Computed values

Formula  Space group  Method  Result
orthorhombic La₂SeSCl₂  Pmn2₁, No. 31  GGA-PBEsol  electron effective mass 0.69 m_0
orthorhombic AlNbO₄  Cmmm, No. 65  HSE  atomic volume 10 A^3/atom